First-principles data

r2SCAN meta-GGA predicts that ZrTi3Ni12 (space group P-3m1) has a ΔH_f of -0.45 eV/atom. r2SCAN meta-GGA gives Ti6Co8Ni8Si7 (space group #225) a ΔH_f of -0.60 eV/atom.